Fe₅PtNi₄ intermetallic (Pmmm) / MACE-MPA-0 (machine-learned potential) / bulk modulus B0: 184 GPa
ordered Sn₀.₂Si₀.₄Ge₀.₄ (Cm) / MACE-MPA-0 (machine-learned potential) / bulk modulus B0: 67 GPa
magnesium zinc tin oxide (MgZn₃Sn₂O₈) (R-3m) / r2SCAN+D3(BJ)-ATM / bulk modulus B0: 173 GPa
lithium aluminum oxide (LiAlO₂) (P4/mmm) / DFT (PBEsol) / bulk modulus B0: 199 GPa
tantalum niobium silicide (Ta₂NbSi₆) (C222) / SevenNet-l3i5 (machine-learned potential) / bulk modulus B0: 180 GPa
LiCuAgTeS₃I (P1) / DFT (PBE) / bulk modulus B0: 31 GPa
Fe₂CoCu intermetallic (Pmmm) / EAM (force field) / bulk modulus B0: 132 GPa
Co₃Pt₂Ni₃ intermetallic (P4mm) / MACE-MPA-0 (machine-learned potential) / bulk modulus B0: 212 GPa
ordered Sb₂Se₁.₅Te₁.₅ (C2/m) / MACE-MPA-0 (machine-learned potential) / bulk modulus B0: 20 GPa
Ir4Cd (R-3m) / PET-OMAD-S (machine-learned potential) / bulk modulus B0: 272 GPa
ordered Mg₂Si₀.₇₅Ge₀.₂₅ (Pm-3m) / WC / bulk modulus B0: 58 GPa
calcium cadmium chloride (CaCdCl₄) (C2/m) / PBE+D3 / bulk modulus B0: 21 GPa